Computed values

Formula, Case, Functional, Remark, Work function [eV]
PdSr2, "(001)-oriented film, with a thickness of about 10 Å", hybrid DFT (HSE06), doubtful: this k-mesh is coarse for a metal, 2.39